DFT results

[r2SCAN+rVV10] tetragonal Sr2TaO4 [I4/mmm]: density ρ = 6.91 g cm⁻³, energy relative to competing phases = 82 meV per atom, cohesive energy = 6.50 eV/atom, density of states at the Fermi level = 0.27 per eV per atom
[r²SCAN] Ba2SiSe4 [P21/m]: density ρ = 4.76 g cm⁻³, energy relative to competing phases = -81 meV per atom, cohesive energy = 4.40 eV/atom; vs experiment: density 4.9 g/cm³ (monoclinic, calculated from X-ray cell)
[r2SCAN+rVV10] monoclinic Na2AgGdBr6 [C2]: density ρ = 4.44 g cm⁻³, energy relative to competing phases = 21 meV per atom, cohesive energy = 3.50 eV/atom
[GGA-PBEsol] tetragonal Ba2NbO4 [I4/mmm]: density ρ = 6.52 g cm⁻³, energy relative to competing phases = 5 meV per atom, density of states at the Fermi level = 0.37 per eV per atom
[r²SCAN] cubic Sb2O3, without spin polarization: density ρ = 5.37 g cm⁻³, cohesive energy = 4.13 eV/atom; vs experiment: Sb2O3 (phase not stated): cohesive energy 4.14 eV per atom (heats of formation); Sb2O3 (senarmontite, cubic, Fd-3m): density 5.5837 g/cm³ (299 K, X-ray density)
[r2SCAN+rVV10] triclinic AgCdF6 [P-1]: density ρ = 5.13 g cm⁻³, energy relative to competing phases = 29 meV per atom, cohesive energy = 2.77 eV/atom
[r²SCAN] orthorhombic HoRhSb [Pnma]: density ρ = 10.34 g cm⁻³, energy relative to competing phases = -55 meV per atom, density of states at the Fermi level = 0.44 per eV per atom
[r²SCAN] cubic Cu3AsTe4 [P-43m]: density ρ = 6.07 g cm⁻³, energy relative to competing phases = 15 meV per atom, cohesive energy = 3.01 eV/atom, density of states at the Fermi level = 0.39 per eV per atom